The complex formed by H in an interstitial position and Cl replacing C (H_i–Cl_C) in 4H-SiC (4H polytype, charge +1, spin 1/2, on the quasi-cubic site of C, about C1 symmetry, nucleus: C with 4 Si at 1.86 to 1.89 Å, 4.36 Å from the atom with the most spin) was studied in DD-PBE0 on HSE06 geometries, where its isotropic HFCC for ¹³C equals 45.6 MHz, its dipolar part of the ¹³C hyperfine interaction, (A∥ − A_iso)/2 equals 0.97 MHz and its Voronoi spin population of the atom equals 0.016 electrons.